Crystal  Symmetry  System  Method  Result
molybdenum phosphide  No. 156  Sr_{Mo} center, 1 out of 18  HSE06 hybrid DFT  mean density of states in a window of roughly ±0.4 eV centred on E_F 0.317 states/eV per atom
In2AlGa2As4Bi  C2221  -  PET-OMat-S (machine-learned potential)  formation energy from the elements -0.20 eV/atom
Ag2PO4  No. 70  (001) surface plane, 8.9-Å-thick slab  DFT-LDA  mean density of states in a window of roughly ±0.2 eV centred on E_F 0.433 states/eV per atom
germanium phosphide  No. 166  nanosheet, 3-layer stack  rVV10  cleavage energy E_cl 0.42 J m-2